chlorine-passivated silicon (110) surface, reaction GeH4(g) + Cl* → H* + GeH3Cl(g) (exchange with a surface group; the two bonds swap partners) at a surface Si atom, 1.25 nm² surface cell
functional: transition-state theory on rev-vdW-DF2//r2SCAN+rVV10
remark: not checked against measurements; includes the strain of a crowded layer
log10 of the reaction rate per free site in s⁻¹ from the gas at 1 Torr and 400 °C: -13.6
log10 of the reaction rate per free site in s⁻¹ from the gas at 1 Torr and 600 °C: -9.9
log10 of the reaction rate per free site in s⁻¹ from the gas at 1 Torr and 800 °C: -7.5
log10 of the reaction rate per free site in s⁻¹ from the gas at 1 Torr and 1000 °C: -5.8

free pair of neutral vanadium and zinc atoms, lowest-lying state found, central collision (b = 0), energy in the centre-of-mass frame
functional: scalar-relativistic PBE0
remark: not checked against measurements
classical turning point at 1000 eV: 0.523 Å
classical turning point at 3000 eV: 0.3645 Å

am-InGaZnO$_4$, O atom (bonded to 2 Ga and 1 Zn; 3.18 Å from the defect) at an O vacancy holding one H (charge -1; as H on metal; the missing O was bonded to 1 In, 1 Ga and 1 Zn; nearest metals Ga at 1.4 Å, In at 1.7 Å, Zn at 2.2 Å, Zn at 3.3 Å and In at 3.5 Å)
functional: r2SCAN
remark: not checked against measurements; a learned potential made the glass; metals trap two of the electrons, and in HSE06 such forms are almost never as stable as charge +1; without the cell's charged background, about 0.2 eV higher per unit of positive charge; with the core hole its sign may differ
O 1s BE shift (initial state only) vs. mean O BE of the defect-free film: -0.78 eV
initial-state O 1s core-level binding energy shift relative to the same atom in the defect-free structure: 0.02 eV

clean Ir(111), C atom (bonded to F and 2 C, and to Ir of the surface; one of 2 alike) of intact adsorbed hexafluorobutadiene, adsorbate coverage of 0.98 per nm²
functional: PBEsol ΔSCF on r2SCAN+rVV10 geometries
remark: its lab check passed, but had no case like this
Fermi-referenced C 1s XPS binding energy calibrated to a single measured peak: 285.52 eV

hydroxylated monoclinic HfO2(-111), with 2.3 terminal OH, 2.3 bridging OH and 2.3 H2O per nm², reaction O-H* + SiMe3(NMe2) → O-SiMe3* + HNMe2 (first ligand exchange), 1.31 nm² supercell
functional: HSE06-D3(BJ)//r2SCAN+rVV10
remark: not checked against measurements; the by-product is still bonded
pre-desorption reaction energy E$_{rxn}$ (vs. separated reactants): -0.42 eV

2D Ga$_2$S$_3$ monolayer of the α-In$_2$Se$_3$ structure type, at -1% biaxial strain, in a form that is polar, but stacked as AbBaC, on the polar form's lattice
functional: r2SCAN
remark: not checked against measurements
energy relative to the polar form: 6.19 meV per 5-atom cell

α-alumina, Al vacancy, total spin moment of 2 μB in the +1 charge state and 3 μB in the 0 charge state, with a metastable structure in the 0 charge state
functional: HISS
remark: this method missed its lab check
ε(+/0) − E$_v$: 1.67 eV
E$_c$ − ε(+/0): 7.77 eV

amorphous In-Ga oxide (In:Ga = 1:5), O atom (neighbours Ga at 1.84 Å (which has 4 O), Ga at 1.88 Å (3 O), In at 2.14 Å (5 O); 2.81 Å from the defect) at interstitial H (charge -1; as H on metal; nearest metals Ga at 1.5 Å, Ga at 2.8 Å, Ga at 3.1 Å, Ga at 3.3 Å and In at 3.4 Å)
functional: r2SCAN
remark: such values missed their lab check; a learned potential made the glass; usually not the lowest form at this charge
electric quadrupole coupling constant C_Q of the O-17 nucleus: 5.22 MHz
EFG tensor asymmetry: 0.41

amorphous In-Ga-Zn oxide (In:Ga:Zn = 1:1:4), In atom (bonded to 5 O; to 6 O without the defect; 3.58 Å from the defect) at an O vacancy holding one H (charge +1; as H on metal; the missing O was bonded to 4 Zn; nearest metals Zn at 2.0 Å, Zn at 2.0 Å, Zn at 2.0 Å, Zn at 3.0 Å and Zn at 3.4 Å)
functional: r2SCAN
remark: such values missed their lab check, which had only other elements; a learned potential made the glass
C_Q(¹¹⁵In): -187 MHz
EFG tensor asymmetry: 0.71

bare TiN(100) slab, reaction SiMe2(NMe2)2 → C6H17N2Si* + H* (by C-H scission, with the H going to the surface's N; SiMe2(NMe2)2 = bis(dimethylamino)dimethylsilane), 1.16 nm² supercell
functional: optB88-vdW//r2SCAN+rVV10
remark: not checked against measurements
reaction energy before product desorption, relative to the separated reactants: -0.12 eV

C54-titanium disilicide, Ti vacancy
functional: RPBE
remark: not checked against measurements
relaxation volume: -3.7 Å3
strain derivative of the formation energy under tensile biaxial strain in the (001) plane: 66 meV/%
dE_f/dε (uniaxial stress ∥ [100], tensile ε > 0): 46 meV/%

Nb(CH3O)3 adsorbed on Si-terminated NbSi2(10-12)
functional: rev-vdW-DF2
shortest Nb–Si bond length between adsorbate and surface: 2.59 Å
shortest Nb_ads–Nb_surf distance: 3.00 Å
shortest O–Nb bond length between adsorbate and surface: 2.17 Å
shortest O–Si bond length between adsorbate and surface: 1.76 Å
longest Nb-O bond length in the adsorbate: 2.35 Å
longest C-O bond length in the adsorbate: 1.44 Å